DFT results

compound; space group; system; theory; remark; result; experiment
Ca1 Co1 Ga4 Ni2; R-3m; -; HSE12s; -; density of states within about 0.2 eV of the Fermi energy 0.406 states/eV per atom; -
B2 IrAl; -; substitutional Pd on the Al site (Pd_Al), substituted fraction x = 1/16; SevenNet-0 (machine-learned potential); -; substitutional energy 1.86 eV; -
MnFeGe; Pnma; -; DFT (r2SCAN); -; net magnetic moment μ 1.73 μB per atom; -
Ge1 Ni2 Si1 Ti2; Pmc21; -; r2SCAN+rVV10; -; mean atomic volume 13.2 Å3/atom; -
RbNiBr3; P63/mmc; (10-10) surface, 6.3 Å film; DFT-PBEsol; not the ground state; net magnetic moment μ 0.40 μB per atom; -
Pb3 Se4 Sn1(110); P4/mmm; film 12.1 angstroms in thickness; hybrid DFT (HSE06); -; computed smallest valence-to-conduction band gap at the same k-point 1.330 eV; -
Mo1 Os1 Te4 W1; P-1; -; PET-OMAD-S (machine-learned potential); -; "polycrystalline shear wave velocity 1.546 km/s; θD^el 176.2 K"; -
Al1 Ir1 Ta1 Tc1; F-43m; -; PET-OMat-S (machine-learned potential); -; formation energy per atom -0.72 eV atom⁻¹; -
TiAl3-type Pd3In; I4/mmm; Sn substituting for In, 1 in 8; optPBE-vdW; doubtful: the average over energy may be far from the value at the Fermi level itself, and can even change the other way; density of states within about 0.4 eV of the Fermi energy 0.506 states/eV per atom; -
Fe1 Mg1 Pt1 Rh1; F-43m; -; hybrid DFT (HSE06); -; net magnetic moment μ 1.25 μB per atom; -
MgVO3; Cmcm; Sc substituting for V, 1 in 8; r2SCAN+rVV10; doubtful: the cell's symmetry or starting geometry may have kept it from a lower structure; substitutional energy -1.06 eV; -
stannite Cu2ZnSiTe4; I-42m; -; DFT (r2SCAN); -; "unit cell dimension a 5.978 Å; unit-cell parameter c 11.90 Å"; a = 5.961, c = 11.789 Å (tetragonal)